First-principles data

According to r2SCAN ΔSCF on r2SCAN+rVV10 geometries, a surface Hf atom (bonded to 6 O, and to O of the adsorbate; 1.6 Å below the adsorbate-free surface's top heavy atom; one of 2 alike) beside intact adsorbed SO2 on surface-hydroxylated m-HfO<sub>2</sub>(-111) (2.3 OH_t and 2.3 OH_br per nm²) (adsorbed at an areal density of 0.76/nm²) (remark: its lab check passed, but had no case like this; less sure for a transition metal in a compound) has a Hf 4f7/2 binding energy shift relative to the substrate peak of 0.30 eV, an initial-state component of the Hf 4f7/2 binding energy shift with respect to the substrate line of 0.15 eV and a final-state term of ΔE<sub>B</sub>(Hf 4f7/2) relative to the substrate peak of 0.15 eV.